Calculated properties

r2SCAN+rVV10 predicts that Fr₄NaBr₅ [I4, #79] has a Na–Br nearest-neighbor distance of 2.91 Å and a Fr–Br nearest-neighbor distance of 3.53 Å. r2SCAN+rVV10 predicts that BaMgP₂ [Cm, #8] has a NN P–P separation of 2.33 Å, a Mg–P nearest-neighbor distance of 2.55 Å and a Ba–P nearest-neighbor distance of 3.14 Å. r2SCAN predicts that Sc₃Ru₄Sb [R3̄m, #166] has a Ru–Sb nearest-neighbor distance of 2.70 Å and a Sc–Ru nearest-neighbor distance of 2.70 Å. r2SCAN predicts that Ru₄ZnP₂ [Pnma, #62] has a Ru–P nearest-neighbor distance of 2.29 Å and a Ru–Zn nearest-neighbor distance of 2.59 Å. r2SCAN+U predicts that Ni₂MnF₆ [P3̄1m, #162] has a Ni–F nearest-neighbor distance of 2.01 Å and a Mn–F nearest-neighbor distance of 2.13 Å. r2SCAN+rVV10 predicts that Ba₄SbAsBr₂ [P2/m, #10] has a Ba–As nearest-neighbor distance of 3.26 Å, a Ba–Sb nearest-neighbor distance of 3.37 Å and a Ba–Br nearest-neighbor distance of 3.47 Å. r2SCAN+rVV10 predicts that Cu2Br3 [Imm2] has a Cu–Br nearest-neighbor distance of 2.34 Å. r2SCAN predicts that Ca3Ge2Si2 [Immm] has a NN Si–Si separation of 2.37 Å, a Ge–Si nearest-neighbor distance of 2.45 Å, a Ca–Ge nearest-neighbor distance of 3.06 Å and a Ca–Si nearest-neighbor distance of 3.09 Å. r2SCAN predicts that PbCu₄(SeO₃)₄Br₂ [C2/c, #15] has a Se–O nearest-neighbor distance of 1.68 Å, a Cu–O nearest-neighbor distance of 1.91 Å, a Pb–O nearest-neighbor distance of 2.62 Å and a Cu–Br nearest-neighbor distance of 2.98 Å. r2SCAN gives Zr₂SbS [R3m, #160] a Zr–S nearest-neighbor distance of 2.57 Å and a Zr–Sb nearest-neighbor distance of 2.95 Å. r2SCAN predicts that Zr₄PtCu [P4/mmm, #123] has a Zr–Cu nearest-neighbor distance of 2.88 Å and a Zr–Pt nearest-neighbor distance of 2.88 Å. r2SCAN predicts that PdAuF6 [P21/c] has a Pd–F nearest-neighbor distance of 1.91 Å and an Au–F nearest-neighbor distance of 2.09 Å. r2SCAN predicts that CeSm₄N₅ [I4/m, #87] has a Ce–N nearest-neighbor distance of 2.45 Å and a Sm–N nearest-neighbor distance of 2.50 Å. r2SCAN gives Zr₂NiRhCu₂In₂ [P4̄m2, #115] a Cu–In nearest-neighbor distance of 2.74 Å, a Ni–In nearest-neighbor distance of 2.74 Å, a Zr–Cu nearest-neighbor distance of 2.75 Å, a Zr–Ni nearest-neighbor distance of 2.75 Å and a Zr–Rh nearest-neighbor distance of 2.78 Å. r2SCAN predicts that Li₂SbPO₂F₆ [P1, #1] has a P–O nearest-neighbor distance of 1.48 Å, a P–F nearest-neighbor distance of 1.54 Å, a Li–F nearest-neighbor distance of 1.80 Å and a Sb–F nearest-neighbor distance of 1.93 Å. r2SCAN+rVV10 predicts that Sr2Ag3InBi4 [P-4m2] has an Ag–Bi nearest-neighbor distance of 2.75 Å, an In–Bi nearest-neighbor distance of 2.99 Å and a Sr–Ag nearest-neighbor distance of 3.74 Å. r2SCAN gives La₈Co₂Ir [C2/m, #12] a La–Co nearest-neighbor distance of 2.70 Å and a La–Ir nearest-neighbor distance of 2.77 Å. r2SCAN predicts that TiRhZn [Cmcm, #63] has a NN Zn–Zn separation of 2.51 Å and a Ti–Rh nearest-neighbor distance of 2.60 Å. r2SCAN predicts that CsNi(CN)₂Br [I4/mmm, #139] has a C–N nearest-neighbor distance of 1.16 Å, a Ni–C nearest-neighbor distance of 1.84 Å, a Ni–N nearest-neighbor distance of 2.03 Å, a Ni–Br nearest-neighbor distance of 2.62 Å and a Cs–Br nearest-neighbor distance of 3.57 Å. r2SCAN predicts that VMo₄Cr [P4/mmm, #123] has a Mo–Cr nearest-neighbor distance of 2.64 Å and a V–Mo nearest-neighbor distance of 2.66 Å. r2SCAN predicts that NpNiAsN [P4/nmm, #129] has a Np–N nearest-neighbor distance of 2.25 Å and a Ni–As nearest-neighbor distance of 2.32 Å. r2SCAN+rVV10 predicts that C₈H₇BF₃K [Pca2₁, #29] has a C–H nearest-neighbor distance of 1.08 Å, a NN C–C separation of 1.34 Å, a B–F nearest-neighbor distance of 1.42 Å and a K–F nearest-neighbor distance of 2.60 Å. r2SCAN gives ScMgCuAg [F4̄3m, #216] a Mg–Cu nearest-neighbor distance of 2.83 Å, a Sc–Ag nearest-neighbor distance of 2.83 Å and a Sc–Cu nearest-neighbor distance of 2.83 Å. r2SCAN+rVV10 gives PmYCl₃ [C2/m, #12] an Y–Cl nearest-neighbor distance of 2.74 Å and a Pm–Cl nearest-neighbor distance of 2.76 Å.